crystal & symmetry & method & energy above hull [meV/atom] \\
\hline
MgSb4Te7 & P-3m1 & r2SCAN+rVV10 & 10 \\